compound  system  method  remark  Sm substitution energy, bixbyite-structure Sm₂O₃ consumed and monoclinic ZrO₂ produced [eV per Sm]  unsigned change in vacuum-level step relative to the undoped film [eV]
unsupported 6-cation-layer ZrO₂ (101) slab cleaved from the tetragonal P42/nmc phase  indexed on a 3.6 × 3.6 × 5.2 Å cell, bare, doped with 2 Sm for Zr and 1 O vacancy per 45 Å² cell, dopants in the middle layers  PBEsol on r²SCAN+rVV10 geometries  not checked against measurements; the doped film is only metastable  -0.225  0.06